Calculated properties

[PBEsol] Zr3TiC2Ge2 [P3m1] (remark: without LO-TO splitting): highest optical phonon frequency at Γ = 591 1/cm
[PET-OMat-S (machine-learned potential)] cubic HfFeCoIn [F4̄3m, No. 216], in the TiFeCoIn lattice (remark: without LO-TO splitting): highest optical phonon frequency at Γ = 254 1/cm
[PET-OMat-S (machine-learned potential)] monoclinic Ti₂WRu₄Co [C2/m, No. 12] (remark: without LO-TO splitting): highest optical phonon frequency at Γ = 286 1/cm
[PET-OMat-S (machine-learned potential)] ScPb2VO6 [P4/mmm] (remark: without LO-TO splitting): highest optical phonon frequency at Γ = 705 1/cm
[PBEsol] trigonal Cd₂ZnS₂Se [P3m1, No. 156], external pressure of 4.5 GPa (remark: without LO-TO splitting): highest optical phonon frequency at Γ = 329 1/cm
[SevenNet-l3i5 (machine-learned potential)] cubic Fe₉Se₈ [Fm3̄m, No. 225] (remark: without LO-TO splitting): highest optical phonon frequency at Γ = 225 1/cm
[PET-OMat-S (machine-learned potential)] cubic PuMg₂ [Fd3̄m, No. 227] (remark: without LO-TO splitting): highest optical phonon frequency at Γ = 333 1/cm
[r²SCAN] C4H14Br2CoN2O6 [P21/c], on the lattice of C4H14Cl2CoN2O6 (remark: without LO-TO splitting): highest optical phonon frequency at Γ = 3553 1/cm
[SevenNet-l3i5 (machine-learned potential)] monoclinic Ni₃AgSn₂Sb [Cm, No. 8] (remark: without LO-TO splitting): highest optical phonon frequency at Γ = 232 1/cm
[PET-MAD-S 1.6 (machine-learned potential)] rhombohedral Cd₂Hg₂SeTe₃ [R3̄m, No. 166] (remark: without LO-TO splitting): highest optical phonon frequency at Γ = 122 1/cm
[PBEsol] AgCo3Al4 [P4/mmm] (remark: without LO-TO splitting): highest optical phonon frequency at Γ = 401 1/cm
[PET-OMAD-S (machine-learned potential)] tetragonal CaAg₂SnSe₄ [I4̄2m, No. 121] (remark: without LO-TO splitting): highest optical phonon frequency at Γ = 226 1/cm
[MACE-MPA-0 (machine-learned potential)] tetragonal Sc₅Tl₃ [P4/mmm, No. 123] (remark: doubtful: it relaxed to a cell whose proportions differ from the given one's by over 8%; without LO-TO splitting): highest optical phonon frequency at Γ = 187 1/cm
[HSE06] Cu6SnGe [P4/mmm] (remark: without LO-TO splitting): highest optical phonon frequency at Γ = 201 1/cm
[MACE-MPA-0 (machine-learned potential)] Pb3ZnHg2Te6 [Cmmm] (remark: without LO-TO splitting): highest optical phonon frequency at Γ = 176 1/cm
[MACE-MPA-0 (machine-learned potential)] tetragonal Ba₂PtF₆ [I4/mmm, No. 139] (remark: without LO-TO splitting): highest optical phonon frequency at Γ = 501 1/cm
[PET-OMat-S (machine-learned potential)] tetragonal TaAuGa₂ [P4/mmm, No. 123] (remark: without LO-TO splitting): highest optical phonon frequency at Γ = 194 1/cm
[SevenNet-l3i5 (machine-learned potential)] rhombohedral Mn₄GaSn₃ [R3, No. 146] (remark: without LO-TO splitting): highest optical phonon frequency at Γ = 175 1/cm
[MACE-MPA-0 (machine-learned potential)] cubic PbHg₃Te₄ [P4̄3m, No. 215] (remark: without LO-TO splitting): highest optical phonon frequency at Γ = 101 1/cm
[PET-OMat-S (machine-learned potential)] Pd2Ge2TeSe [P21] (remark: without LO-TO splitting): highest optical phonon frequency at Γ = 211 1/cm
[PBEsol] Mg2TlAl2 [P2/m] (remark: without LO-TO splitting): highest optical phonon frequency at Γ = 347 1/cm
[SevenNet-l3i5 (machine-learned potential)] tetragonal Cs₂BaF₄ [I4/mmm, No. 139] (remark: without LO-TO splitting): highest optical phonon frequency at Γ = 293 1/cm
[SevenNet-0 (machine-learned potential)] tetragonal SrNi₂Pb₂ [I4/mmm, No. 139] (remark: doubtful: it relaxed to a cell whose proportions differ from the given one's by over 8%; without LO-TO splitting): highest optical phonon frequency at Γ = 165 1/cm
[GFN1-xTB (tight binding)] monoclinic ScTi₅N₆ [C2/m, No. 12] (remark: without LO-TO splitting): highest optical phonon frequency at Γ = 396 1/cm
[PBEsol] tetragonal YFe₂C₂ [I4/mmm, No. 139] (remark: without LO-TO splitting): highest optical phonon frequency at Γ = 599 1/cm
[PBEsol] tetragonal MgCoNi₂B [P4/mmm, No. 123] (remark: without LO-TO splitting): highest optical phonon frequency at Γ = 675 1/cm
[GFN1-xTB (tight binding)] orthorhombic Pb₅Sn₂Se₇ [Immm, No. 71], 43% unlike-species pairs, Immm ordering (remark: without LO-TO splitting): highest optical phonon frequency at Γ = 198 1/cm
[r²SCAN+D3(BJ)] triclinic C₆H₃F₅O₃Se [P1̄, No. 2], external pressure of 1.5 GPa (remark: without LO-TO splitting): highest optical phonon frequency at Γ = 3381 1/cm
[LDA] cubic TaC (remark: without LO-TO splitting): highest optical phonon frequency at Γ = 569 1/cm
[PET-OMAD-S (machine-learned potential)] tetragonal Sr₂Ca₂Bi₂Se [I4/mmm, No. 139] (remark: without LO-TO splitting): highest optical phonon frequency at Γ = 343 1/cm
[PET-MAD-S 1.6 (machine-learned potential)] tetragonal YPd₂Sn₂ [I4/mmm, No. 139] (remark: without LO-TO splitting): highest optical phonon frequency at Γ = 216 1/cm
[r²SCAN+D3(BJ)] orthorhombic C₈O₄Te₂ [Pnnm, No. 58], biaxially strained by +3% in the (001) plane, cell otherwise fixed (remark: without LO-TO splitting): highest optical phonon frequency at Γ = 1830 1/cm